InAlWO6 [P-31c] by r²SCAN -> E_form -2.45 eV atom⁻¹
MgBeHg2S4 [I-42m] by WC (remark: doubtful: it includes the strain energy of another functional's geometry) -> E_form -0.70 eV atom⁻¹
K2NaNbSe4 [I-42m] by HSE06 -> E_form -1.18 eV atom⁻¹
K2PbSe2O8 [R-3m] by MACE-MPA-0 (machine-learned potential) -> E_form -1.37 eV atom⁻¹